Calculated properties

At the WC level, a V(Sn)^0 center in GeN8Si4Sn in I-4 (56-atom host supercell, chemical potentials taken from the elemental phases) (remark: doubtful: it includes the strain energy of another functional's geometry) shows a defect formation energy of 7.13 eV.

According to TPSS, an Ir(Ta)^0 center in IrO4Ta in C2/m (48-atom host supercell, chemical potentials taken from the elemental phases) (remark: doubtful: it includes the strain energy of another functional's geometry) has a defect formation energy of 8.49 eV.

At the HSE level, a V(Au)^0 center (next to 1 Au, 1 In and 6 Sn) in Au3In3PdSn3 in P3m1 (30-atom host supercell, chemical potentials taken from the elemental phases) (remark: doubtful: it includes the strain energy of another functional's geometry) shows a defect formation energy of 1.09 eV.

At the HSE06+D3(BJ) level, a Se(S)^0 center (site 3 of 6) in Pt2S3Se in P3m1 (36-atom host supercell, chemical potentials taken from the elemental phases) (remark: doubtful: it includes the strain energy of another functional's geometry) shows a defect formation energy of 0.04 eV.